First-principles data

NbN [P-6m2], dissolved Be, rich limits set by the pure elements or spontaneous vacancies, ignoring other compounds by r²SCAN (remark: this method missed its lab check) → equilibrium activation energy for diffusion by the Nb vacancy mechanism, relative to its most stable site (Nb-rich limit) 6.55 eV, equilibrium Ea for N-vacancy-assisted diffusion from the ground-state site, Nb-rich 6.22 eV, equilibrium Ea for Nb-vacancy-assisted diffusion from the ground-state site, N-rich 2.41 eV, equilibrium activation energy for diffusion by the N vacancy mechanism, relative to its most stable site (N-rich limit) 12.71 eV
cubic niobium carbide (NbC) [No. 225], Na solute, chemical-potential range limited by precipitation of the pure elements or by vacancies forming spontaneously, without other compounds as competing phases by r²SCAN (remark: this method missed its lab check; this route is in doubt) → equilibrium activation energy for diffusion by the Nb vacancy mechanism, relative to its most stable site (Nb-rich limit) 7.81 eV, equilibrium Ea for Nb-vacancy-assisted diffusion from the ground-state site, C-rich 7.75 eV